Computed values

HfBe4Zn in P-6m2 by PBE, from the Fermi surface -> mean free-carrier plasma frequency ω_pl 3.37 eV
SrPdP in P-6m2 by PBEsol, from the Fermi surface -> mean free-carrier plasma frequency ω_pl 4.82 eV
NbPS in Immm by r2SCAN, from the Fermi surface -> mean free-carrier plasma frequency ω_pl 2.69 eV
1T-Nb2CS2 by r2SCAN, from the Fermi surface -> mean free-carrier plasma frequency ω_pl 3.89 eV
TlNi2Te2 in I4/mmm by r2SCAN+rVV10, from the Fermi surface -> mean free-carrier plasma frequency ω_pl 3.72 eV
CdTaS2 in P63/mmc by r2SCAN, from the Fermi surface -> mean free-carrier plasma frequency ω_pl 4.00 eV
Zr2BTe in P6_3/mmc by PBE, from the Fermi surface -> mean free-carrier plasma frequency ω_pl 3.76 eV
Zr2PdN in Cmcm by r2SCAN, from the Fermi surface -> mean free-carrier plasma frequency ω_pl 3.96 eV
ZrVGa in Cmcm by r2SCAN, from the Fermi surface -> mean free-carrier plasma frequency ω_pl 2.45 eV
Fe8N in I4/mmm by PBE, from the Fermi surface -> mean free-carrier plasma frequency ω_pl 3.59 eV
Hf2SeBr5 in Amm2 by r2SCAN, from the Fermi surface -> mean free-carrier plasma frequency ω_pl 2.01 eV
AgTe2 in P-3m1 by r2SCAN+rVV10, from the Fermi surface -> mean free-carrier plasma frequency ω_pl 6.94 eV
La2H5 in P6_3/mmc by r2SCAN+rVV10, from the Fermi surface -> mean free-carrier plasma frequency ω_pl 2.37 eV
Sr2Ni5Ge3 in R-3m by a sum over the Fermi surface (r2SCAN on LDA's structure, without spin-orbit coupling) -> mean free-carrier plasma frequency ω_pl 4.98 eV, maximum plasma frequency over all directions 6.09 eV, √⟨v_F²⟩ 5.72 10⁵ m/s, ρ × λ 12.3 10⁻¹⁶ Ω m², resistivity times electron mean free path along the axis where the product is smallest 8.3 10⁻¹⁶ Ω m², net transport spin polarization along the majority-spin direction 0.0 %
Ca3La2Zn5Se4 in R-3m by r2SCAN, from the Fermi surface -> mean free-carrier plasma frequency ω_pl 1.88 eV
Na6SnAs in P321 by r2SCAN, from the Fermi surface -> mean free-carrier plasma frequency ω_pl 2.13 eV
Y3Si3Cl2 in C2/m by r2SCAN+rVV10, from the Fermi surface -> mean free-carrier plasma frequency ω_pl 2.10 eV
Hf5Si3 in P6_3/mcm by r2SCAN, from the Fermi surface -> mean free-carrier plasma frequency ω_pl 3.00 eV
CaZn in Cmcm by r2SCAN+rVV10, from the Fermi surface -> mean free-carrier plasma frequency ω_pl 5.05 eV
Li7Pb5 in P4/mmm by r2SCAN, from the Fermi surface -> mean free-carrier plasma frequency ω_pl 6.96 eV
Fe2BeSi in I4/mmm by r2SCAN, from the Fermi surface -> mean free-carrier plasma frequency ω_pl 5.56 eV
Ca3Zn2Ga2 in Immm by r2SCAN+rVV10, from the Fermi surface -> mean free-carrier plasma frequency ω_pl 4.12 eV
Y5Ir3 in P6_3/mcm by r2SCAN, from the Fermi surface -> mean free-carrier plasma frequency ω_pl 2.07 eV
HgGa3 in R-3m by r2SCAN+rVV10, from the Fermi surface -> mean free-carrier plasma frequency ω_pl 8.22 eV